At the BEEF-vdW level, In1 S1 Se1 Sn1 (No. 160) shows an energy of formation of -0.36 eV/atom.
According to DFT-r2SCAN, zinc-blende InSb (F-43m) (+1.2% uniaxial strain along [001]) has a mean lattice thermal conductivity at 300 K of 16.07 W/(m K), a lattice thermal conductivity across the c axis at 300 K of 15.99 W/(m K), a lattice thermal conductivity along the c axis at 300 K of 16.22 W/(m K) and a mean lattice thermal conductivity at 300 K with a single isotope of each element of 16.18 W/(m K). Measurements on InSb (F-43m) find a thermal conductivity of 0.16 W/(cm K) (300 K, lattice part, n-type). Measurements on unstrained InSb (F-43m) find a thermal conductivity of 15.9 W/(m K) (298 K) and a thermal conductivity of 0.18 W/(cm K) (300 K).